Calculated properties

Compound & Space group & Theory & Minimum distance from O to its nearest neighbors [Å] & Longest O–X distance (X = first-shell neighbor) [Å] \\
\hline
Ga3ScO6 & Cm, #8 & DFT (r2SCAN) & 1.838 & 2.072 \\